We ran r2SCAN on Yb5Fe4Al17Si6 [P4/mmm] and found that its electrons per atom (filled shells, Al 3p) is 2.1, its band centre from the Fermi level (filled shells, Al 3p) is -3.84 eV, its electrons per atom (filled shells, Si 3p) is 2.7 and its band centre from the Fermi level (filled shells, Si 3p) is -4.15 eV.
We ran r2SCAN+rVV10 on C15H15Br2Cu2N3O3 [P-1] and found that its electrons per atom (filled shells, N 2p) is 3.5, its band centre from the valence band top (filled shells, N 2p) is -5.58 eV, its electrons per atom (filled shells, H 1s) is 0.6, its band centre from the valence band top (filled shells, H 1s) is -6.65 eV, its electrons per atom (filled shells, Cu 3d) is 9.7 and its band centre from the valence band top (filled shells, Cu 3d) is -1.05 eV.
We ran r2SCAN on Mo2O3(PO4)2 [P2_1/m] and found that its electrons per atom (filled shells, Mo 4d) is 3.4, its band centre from the valence band top (filled shells, Mo 4d) is -4.36 eV, its electrons per atom (filled shells, P 3p) is 1.0, its band centre from the valence band top (filled shells, P 3p) is -5.27 eV, its electrons per atom (filled shells, O 2p) is 4.8 and its band centre from the valence band top (filled shells, O 2p) is -2.86 eV.
When La2CuAu [Pmn2_1] is calculated with r2SCAN, the electrons per atom (filled shells, La 5d) is 2.3, the band centre from the Fermi level (filled shells, La 5d) is -1.89 eV, the electrons per atom (filled shells, La 4f) is 0.1, the band centre from the Fermi level (filled shells, La 4f) is -1.93 eV, the electrons per atom (filled shells, Cu 3d) is 9.7 and the band centre from the Fermi level (filled shells, Cu 3d) is -3.11 eV.
When Zn7Sb2O12 [C2/c] is calculated with r2SCAN, the electrons per atom (filled shells, O 2p) is 5.2 and the band centre from the valence band top (filled shells, O 2p) is -3.43 eV.
When C17H15BrO3 [P-1] is calculated with r2SCAN+rVV10, the electrons per atom (filled shells, C 2p) is 2.7, the band centre from the valence band top (filled shells, C 2p) is -5.50 eV, the electrons per atom (filled shells, H 1s) is 0.7, the band centre from the valence band top (filled shells, H 1s) is -6.07 eV, the electrons per atom (filled shells, O 2p) is 4.3 and the band centre from the valence band top (filled shells, O 2p) is -4.62 eV.
We ran r2SCAN+rVV10 on K3TlTh2S6 [C2/m] and found that its electrons per atom (filled shells, Th 5f) is 0.6, its band centre from the valence band top (filled shells, Th 5f) is -1.82 eV, its electrons per atom (filled shells, S 3p) is 4.8 and its band centre from the valence band top (filled shells, S 3p) is -2.15 eV.
When orthorhombic CuGeO3 [Pmma] is calculated with r2SCAN+rVV10, the electrons per atom (filled shells, O 2p) is 5.1 and the band centre from the valence band top (filled shells, O 2p) is -3.87 eV.
We ran r2SCAN on La6Ru3Au [P2_1/m] and found that its electrons per atom (filled shells, La 5d) is 2.1, its band centre from the Fermi level (filled shells, La 5d) is -1.81 eV, its electrons per atom (filled shells, La 4f) is 0.2, its band centre from the Fermi level (filled shells, La 4f) is -1.69 eV, its electrons per atom (filled shells, Ru 4d) is 7.5 and its band centre from the Fermi level (filled shells, Ru 4d) is -1.90 eV.
We ran r2SCAN+rVV10 on La6SnSb2Te3 [C2/m] and found that its electrons per atom (filled shells, La 5d) is 2.1, its electrons per atom (filled shells, La 4f) is 0.2, its band centre from the Fermi level (filled shells, La 4f) is -1.95 eV, its electrons per atom (filled shells, Sn 5s) is 1.3, its band centre from the Fermi level (filled shells, Sn 5s) is -6.85 eV and its electrons per atom (filled shells, Sn 5p) is 3.0.
We ran r2SCAN+rVV10 on Sr6PS4 [Cmcm] and found that its electrons per atom (filled shells, P 3p) is 4.9, its band centre from the Fermi level (filled shells, P 3p) is -2.31 eV, its electrons per atom (filled shells, S 3p) is 5.4 and its band centre from the Fermi level (filled shells, S 3p) is -4.16 eV.
When La4PtAsS2 [P2/m] is calculated with r2SCAN+rVV10, the electrons per atom (filled shells, As 4s) is 1.4, the band centre from the Fermi level (filled shells, As 4s) is -10.35 eV, the electrons per atom (filled shells, As 4p) is 3.7, the band centre from the Fermi level (filled shells, As 4p) is -2.33 eV, the electrons per atom (filled shells, S 3p) is 4.5 and the band centre from the Fermi level (filled shells, S 3p) is -4.32 eV.
When Ca2MgRuO6 [C2/m] is calculated with r2SCAN, the electrons per atom (filled shells, Ru 4d) is 5.4, the band centre from the Fermi level (filled shells, Ru 4d) is -5.04 eV, the electrons per atom (filled shells, O 2p) is 5.1 and the band centre from the Fermi level (filled shells, O 2p) is -2.81 eV.
When RuIrGaGe [F-43m] is calculated with r2SCAN, the electrons per atom (filled shells, Ru 4d) is 7.5, the band centre from the Fermi level (filled shells, Ru 4d) is -3.04 eV, the electrons per atom (filled shells, Ir 5d) is 8.1, the band centre from the Fermi level (filled shells, Ir 5d) is -3.92 eV, the electrons per atom (filled shells, Ga 4s) is 1.0 and the band centre from the Fermi level (filled shells, Ga 4s) is -8.41 eV.
We ran r2SCAN on Ca2AgGe [Fm-3m] and found that its electrons per atom (filled shells, Ag 4d) is 9.9, its band centre from the Fermi level (filled shells, Ag 4d) is -4.88 eV, its electrons per atom (filled shells, Ge 4s) is 1.7, its band centre from the Fermi level (filled shells, Ge 4s) is -7.92 eV, its electrons per atom (filled shells, Ge 4p) is 4.1 and its band centre from the Fermi level (filled shells, Ge 4p) is -1.49 eV.
We ran r2SCAN+rVV10 on TlSbBr6 [C2/c] and found that its electrons per atom (filled shells, Tl 6s) is 2.0, its band centre from the valence band top (filled shells, Tl 6s) is -2.95 eV, its electrons per atom (filled shells, Tl 6p) is 0.8, its electrons per atom (filled shells, Sb 5s) is 1.4, its band centre from the valence band top (filled shells, Sb 5s) is -9.83 eV and its electrons per atom (filled shells, Sb 5p) is 2.4.
When DyRh2Ge2 [I4/mmm] is calculated with r2SCAN, the electrons per atom (filled shells, Ge 4p) is 2.8 and the band centre from the Fermi level (filled shells, Ge 4p) is -4.03 eV.
When Ti2O3 (titanium(III) oxide) [Immm] is calculated with r2SCAN+U, the electrons per atom (filled shells, Ti 3d) is 2.1, the band centre from the valence band top (filled shells, Ti 3d) is -3.87 eV, the electrons per atom (filled shells, O 2p) is 5.0 and the band centre from the valence band top (filled shells, O 2p) is -5.43 eV.
When LaYbSe3 [Cmcm] is calculated with r2SCAN+rVV10, the electrons per atom (filled shells, Se 4p) is 4.6 and the band centre from the Fermi level (filled shells, Se 4p) is -1.91 eV.
We ran r2SCAN on La2Pd4Sb3As [P-4m2] and found that its electrons per atom (filled shells, Sb 5s) is 1.5, its band centre from the Fermi level (filled shells, Sb 5s) is -10.01 eV, its electrons per atom (filled shells, Sb 5p) is 3.4, its band centre from the Fermi level (filled shells, Sb 5p) is -3.52 eV, its electrons per atom (filled shells, As 4s) is 1.7 and its band centre from the Fermi level (filled shells, As 4s) is -11.19 eV.
We ran r2SCAN on Hf2TiNi2 [P4/mbm] and found that its electrons per atom (filled shells, Hf 5d) is 3.2, its band centre from the Fermi level (filled shells, Hf 5d) is -2.28 eV, its electrons per atom (filled shells, Ti 3d) is 2.8, its band centre from the Fermi level (filled shells, Ti 3d) is -1.29 eV, its electrons per atom (filled shells, Ni 3d) is 8.8 and its band centre from the Fermi level (filled shells, Ni 3d) is -2.45 eV.
When SrMgAg2Al2 [P-3m1] is calculated with r2SCAN, the electrons per atom (filled shells, Ag 4d) is 9.8, the band centre from the Fermi level (filled shells, Ag 4d) is -5.61 eV, the electrons per atom (filled shells, Al 3p) is 2.9 and the band centre from the Fermi level (filled shells, Al 3p) is -2.34 eV.
We ran r2SCAN on RbThBS4 [P21/m] and found that its electrons per atom (filled shells, Rb 4p) is 6.0, its band centre from the valence band top (filled shells, Rb 4p) is -10.26 eV, its electrons per atom (filled shells, Th 6d) is 2.2, its electrons per atom (filled shells, Th 5f) is 0.6, its band centre from the valence band top (filled shells, Th 5f) is -1.46 eV and its electrons per atom (filled shells, B 2p) is 2.3.
When YCu2GaGe [P4/nmm] is calculated with r2SCAN, the electrons per atom (filled shells, Y 4d) is 2.2, the band centre from the Fermi level (filled shells, Y 4d) is -2.52 eV, the electrons per atom (filled shells, Cu 3d) is 9.7, the band centre from the Fermi level (filled shells, Cu 3d) is -3.55 eV, the electrons per atom (filled shells, Ga 4s) is 1.1 and the band centre from the Fermi level (filled shells, Ga 4s) is -6.75 eV.
When LaMn2Ni3 [P6/mmm] is calculated with r2SCAN, the electrons per atom (filled shells, Ni 3d) is 8.8 and the band centre from the Fermi level (filled shells, Ni 3d) is -2.05 eV.
We ran r2SCAN on NbFeCoIr [Pmmm] and found that its electrons per atom (filled shells, Nb 4d) is 4.3, its band centre from the Fermi level (filled shells, Nb 4d) is -3.39 eV, its electrons per atom (filled shells, Fe 3d) is 6.7, its band centre from the Fermi level (filled shells, Fe 3d) is -2.69 eV, its electrons per atom (filled shells, Co 3d) is 7.8 and its band centre from the Fermi level (filled shells, Co 3d) is -1.95 eV.
When AgZn3Ga4 [C2/m] is calculated with r2SCAN, the electrons per atom (filled shells, Ag 4d) is 9.8, the band centre from the Fermi level (filled shells, Ag 4d) is -5.61 eV, the electrons per atom (filled shells, Zn 3d) is 10, the band centre from the Fermi level (filled shells, Zn 3d) is -7.94 eV, the electrons per atom (filled shells, Ga 4s) is 1.3 and the band centre from the Fermi level (filled shells, Ga 4s) is -5.84 eV.
When AgAsOSe [P2_1] is calculated with r2SCAN, the electrons per atom (filled shells, Ag 4d) is 9.8, the band centre from the valence band top (filled shells, Ag 4d) is -3.56 eV, the electrons per atom (filled shells, As 4s) is 1.5, the band centre from the valence band top (filled shells, As 4s) is -9.14 eV, the electrons per atom (filled shells, As 4p) is 1.9 and the band centre from the valence band top (filled shells, As 4p) is -4.46 eV.
When C5H3AgN6 [P2_1/c] is calculated with r2SCAN+rVV10, the electrons per atom (filled shells, Ag 4d) is 9.8, the band centre from the valence band top (filled shells, Ag 4d) is -2.21 eV, the electrons per atom (filled shells, C 2p) is 2.4, the band centre from the valence band top (filled shells, C 2p) is -6.24 eV, the electrons per atom (filled shells, N 2p) is 3.3 and the band centre from the valence band top (filled shells, N 2p) is -4.95 eV.
When SrP2 [P2_1/m] is calculated with r2SCAN, the electrons per atom (filled shells, P 3p) is 3.9 and the band centre from the Fermi level (filled shells, P 3p) is -3.47 eV.
We ran r2SCAN+U on K3MnBrF6 [P4/mbm] and found that its electrons per atom (filled shells, K 3p) is 6.0, its band centre from the valence band top (filled shells, K 3p) is -11.04 eV, its electrons per atom (filled shells, Mn 3d) is 4.6, its band centre from the valence band top (filled shells, Mn 3d) is -4.44 eV, its electrons per atom (filled shells, Br 4p) is 5.8 and its band centre from the valence band top (filled shells, Br 4p) is -0.23 eV.
We ran r2SCAN on ScAsO4·H2O [P-1] and found that its electrons per atom (filled shells, As 4p) is 1.1, its band centre from the valence band top (filled shells, As 4p) is -4.37 eV, its electrons per atom (filled shells, O 2p) is 5.0 and its band centre from the valence band top (filled shells, O 2p) is -2.25 eV.